First-principles data

GaAs, (110) film, about 8 Å thick, with N for the outermost As by LDA -> E_vac − E_CBM 5.21 eV
CuPt-type InAlP2 (11-20), 4.0 Å thin film by WC -> E_vac − E_CBM 3.93 eV
In2TeSe [R3m], sheet, 1 layer by r2SCAN+D4 (remark: doubtful) -> E_vac − E_CBM 4.03 eV
BaCd2CTe (11-20) [P3m1], 4.4 Å thin film by PBEsol -> E_vac − E_CBM 2.78 eV
SiSn [P63mc], (10-10) surface, 3.7 Å film, hydrogen-capped by HSE06@PBE -> E_vac − E_CBM 3.18 eV
cubic boron phosphide (110), 20.8 Å thin film by HSE06 -> E_vac − E_CBM 4.84 eV
indium gallium aluminum arsenide (InGaAlAs3) [P3m1], (11-20) surface plane, 8.2 Å thin film by PBE+D3(BJ) -> E_vac − E_CBM 3.92 eV
antimony sulfide (Sb2S3) [C2/m], sheet, 3 monolayers by PBEsol+D3(BJ) (remark: doubtful) -> E_vac − E_CBM 4.86 eV
In3PAsSb, (100) film, about 9 Å thick ({100} on the underlying tetragonal axes), with Bi for the outermost As by HSE06@PBE -> E_vac − E_CBM 3.81 eV
Hf2ZrSeS5, sheet by PBEsol -> E_vac − E_CBM 5.22 eV
NaCl-type silver chloride (110), 3.9 Å thin film by HSE06@PBE -> E_vac − E_CBM 3.96 eV; vs experiment: AgCl (Fm-3m): electron affinity = 3 eV
GeSb2Se2Te2 [R3m], sheet, thickness 1 layer by SCAN (remark: doubtful) -> E_vac − E_CBM 5.22 eV
indium gallium aluminum nitride (InGaAl2N4) [I-4], (100) surface plane, 4.6 Å thin film by r2SCAN+D3(BJ)-ATM -> E_vac − E_CBM 3.43 eV
RuSe2 [Pa-3], (001) surface, 11.9 Å film by r²SCAN -> E_vac − E_CBM 4.52 eV
TlGaSeTe [R3m], sheet, thickness 1 layer by r2SCAN+D3(BJ) (remark: doubtful) -> E_vac − E_CBM 3.70 eV
Li4NH [I41/a], (110) surface, 5.1 Å film by PBEsol -> E_vac − E_CBM 1.72 eV